With RPBE//r2SCAN+rVV10, we obtain for the reaction C6H6 → C6H5* + H* (by C-H scission) on bare (110) face of molybdenum (in-plane cell area 1.12 nm²) (remark: r2SCAN+rVV10 missed its lab check on barriers) a transition-state energy relative to the adsorbed state of 0.91 eV and a transition-state energy referenced to the reactants at infinite separation of -0.02 eV.
Calculations on the reaction SiMe2(NMe2)2 → SiMe2(NMe2)* + NMe2* (SiMe2(NMe2)2 = bis(dimethylamino)dimethylsilane) on amorphous WO3 with 4.1 OH per nm² (a model of tungsten's native oxide) (1.46 nm² cell) with optB88-vdW//r2SCAN+rVV10 (remark: r2SCAN+rVV10 missed its lab check on barriers; one patch of a glass that a learned potential made) yield a transition-state energy relative to the adsorbed state of 0.73 eV and a transition-state energy referenced to the reactants at infinite separation of -0.67 eV.
Calculations on the ligand transfer F* + SiCl2(CH3)2 → Cl* + SiFCl(CH3)2, which hands Cl to a top Hf atom (originally bonded to 5 F and 3 O) on surface-fluorinated monoclinic HfO2(-111) (F coverage: 18.3 atoms/nm²) (1.31 nm² slab cell) with r2SCAN+rVV10 (remark: this method missed its lab check on barriers; a lower path may exist; the starting site has a lower form; the surface is metastable, as it has a lower form) yield an intrinsic barrier from the adsorbed state of 1.38 eV, an energy of the TS referenced to the separated reactants of 0.81 eV and a reverse barrier from an intermediate of 0.69 eV.
Calculations on the reaction MoOCl3* + H2 → MoHCl3(OH)* on CH3-terminated a-SiO2 (a proxy for SiOCH, with Si-CH3 and OH coverages of 2.8 and 1.4 nm⁻², respectively) holding the species formed in O-H* + MoOCl4 → O-MoOCl3* + HCl (in-plane cell area 1.45 nm²) with r2SCAN+rVV10 (remark: not checked against measurements; one patch of a glass that a learned potential made; the reference surface relaxed to a lower form; the slab may have a lower form) yield a transition-state energy relative to the adsorbed state of 2.02 eV, a transition-state energy referenced to the reactants at infinite separation of 1.95 eV and a reaction energy with the products still adsorbed and the surface annealed, referenced to the separated reactants of 0.68 eV.